Simulation summary

Calculations on holes in Zn2Ge2As3P (space group C2) with r²SCAN+SOC (remark: The undoped crystal's own electrons and holes change the coefficient by 10 μV/K or more up to 10¹⁸ per cm³ at 900 K, and the second set's often at heavier doping and lower temperature too. Those values hang on the gap, and on giving electrons and holes the same relaxation time. r2SCAN usually makes a gap too narrow. HSE06 gives these bands a gap of 1.30 eV) yield a Seebeck coefficient at 900 K and a carrier concentration of 1e+18 cm⁻³ of 557 μV/K, a Seebeck coefficient at 900 K and a carrier concentration of 1e+19 cm⁻³ of 435 μV/K, a Seebeck coefficient at 900 K and a carrier concentration of 1e+20 cm⁻³ of 251 μV/K and a Seebeck coefficient at 900 K and a carrier concentration of 1e+21 cm⁻³ of 108 μV/K.